Q: What does r2SCAN give for copper containing dissolved tin at 600 kelvin?
A: The free energy of segregation to grain boundaries is -0.607 eV, the segregation energy at the deepest site is -1.01 eV and the volume added per dissolved atom is 10.6 Å³.

Task: estimate the r2SCAN result for copper containing dissolved lithium at 600 kelvin.
Answer: free energy of segregation to grain boundaries -0.236 eV, segregation energy at the deepest site -0.238 eV and volume added per dissolved atom 0.374 Å³

Task: estimate the r2SCAN result for Ta in Pt at 500 K.
Answer: free energy of segregation to grain boundaries -0.076 eV, segregation energy at the deepest site -0.214 eV and volume added per dissolved atom 1.49 Å³

Q: What does r2SCAN give for copper containing dissolved bromine at 550 kelvin?
A: The free energy of segregation to grain boundaries is -1.14 eV, the segregation energy at the deepest site is -1.35 eV and the volume added per dissolved atom is 11.8 Å³.

Q: What does r2SCAN give for aluminum containing dissolved carbon at 400 kelvin?
A: The free energy of segregation to grain boundaries is -0.513 eV, the segregation energy at the deepest site is -0.771 eV and the volume added per dissolved atom is 6.55 Å³.

Q: What does r2SCAN give for Au in Ni at 600 K?
A: The free energy of segregation to grain boundaries is -0.598 eV, the segregation energy at the deepest site is -0.970 eV and the volume added per dissolved atom is 7.64 Å³.

Q: What does r2SCAN give for aluminum containing dissolved phosphorus at 550 kelvin?
A: The free energy of segregation to grain boundaries is -0.584 eV, the segregation energy at the deepest site is -0.778 eV and the volume added per dissolved atom is -1.71 Å³.

Q: What does r2SCAN give for aluminum containing dissolved bromine at 600 kelvin?
A: The free energy of segregation to grain boundaries is -1.57 eV, the segregation energy at the deepest site is -1.93 eV and the volume added per dissolved atom is 12.8 Å³.

Task: estimate the r2SCAN result for aluminum containing dissolved nickel at 550 kelvin.
Answer: free energy of segregation to grain boundaries -0.634 eV, segregation energy at the deepest site -0.988 eV and volume added per dissolved atom -9.05 Å³

Task: estimate the r2SCAN result for aluminum containing dissolved iron at 600 kelvin.
Answer: free energy of segregation to grain boundaries -0.329 eV, segregation energy at the deepest site -0.720 eV and volume added per dissolved atom -7.77 Å³

Q: What does r2SCAN give for copper containing dissolved osmium at 650 kelvin?
A: The free energy of segregation to grain boundaries is -0.164 eV, the segregation energy at the deepest site is -0.255 eV and the volume added per dissolved atom is 3.76 Å³.

Task: estimate the r2SCAN result for aluminum containing dissolved palladium at 600 kelvin.
Answer: free energy of segregation to grain boundaries -0.352 eV, segregation energy at the deepest site -0.528 eV and volume added per dissolved atom -3.66 Å³

Task: estimate the r2SCAN result for Ru in Cu at 500 K.
Answer: free energy of segregation to grain boundaries -0.175 eV, segregation energy at the deepest site -0.251 eV and volume added per dissolved atom 3.06 Å³

Task: estimate the r2SCAN result for silver containing dissolved ruthenium at 750 kelvin.
Answer: free energy of segregation to grain boundaries -0.059 eV, segregation energy at the deepest site -0.045 eV and volume added per dissolved atom -2.79 Å³

Q: What does r2SCAN give for copper containing dissolved technetium at 450 kelvin?
A: The free energy of segregation to grain boundaries is -0.302 eV, the segregation energy at the deepest site is -0.410 eV and the volume added per dissolved atom is 4.33 Å³.

Task: estimate the r2SCAN result for aluminum containing dissolved magnesium at 600 kelvin.
Answer: free energy of segregation to grain boundaries -0.319 eV, segregation energy at the deepest site -0.421 eV and volume added per dissolved atom 5.55 Å³